Simulation summary

1. Cs2H2Te in No. 15, +1% isotropic strain within the (010) plane: HSE theoretical band gap 3.47 eV